First-principles data

Crystal, Space group, Theory, Remark, Result
TiIr4Zn3, Im-3m, r2SCAN meta-GGA, -, bulk modulus B 240 GPa
LiNi₅Sn₃(0001) slab, No. 156, r2SCAN meta-GGA, "on the Ni side of (0001), C next to Ni, O to Ni and Sn", r2SCAN E_act for CO₂_ads dissociation 1.41 eV; energy barrier for dissociating gaseous CO₂ on the surface (r²SCAN) 1.32 eV; r2SCAN energy of CO₂ fragments coadsorbed on neighboring sites 0.56 eV; CO₂ dissociation TS energy (r2SCAN) 1.32 eV